According to WC, Cl1 Co1 Cs2 F5 in I4mm (remark: doubtful: it includes the strain energy of another functional's geometry) has a mixing energy relative to Cs2CoF6 and Cs2CoCl6 in the Fm-3m structure of 31.17 meV per atom.